Calculated properties

Formula & Case & Functional & Remark & Result \\
\hline
adsorbate-free Ni(111) & band of the symmetric Mo-O stretch of O bonded to Mo and Ni (one mode per cell) at the reacting site after the step MoO2Cl2 → MoO2Cl* + Cl*, cell area 0.8 nm² & PBEsol & not checked against measurements; the product may have lower forms & infrared band strength per cell for out-of-plane polarisation 0.9 km/mol \\
aqueous-phase scission of the silicon–oxygen bond in Si(OSiH$_{3}$)(OH)$_{2}$-OSiH$_{3}$ (a molecular model for SiO$_{2}$) by the HF$_{2}$⁻ ion & with 4 extra explicit water molecules and 1 M etchant, via an associative route other than the lowest route identified & ωB97M-V/SMD//B3LYP-D4 & this method missed its lab check & largest free energy barrier at 25 °C measured from the reactants or any preceding minimum 54.5 kJ mol⁻¹ \\